Computed values

crystal  symmetry  method  remark  relative total energy (I4̄2d phase taken as zero) [meV atom⁻¹]
SiSe2  Pa-3  LDA  doubtful: it includes the strain energy of another functional's geometry  329.9
CuInSe₂  P3m1  revPBE0  doubtful: it includes the strain energy of another functional's geometry  76.41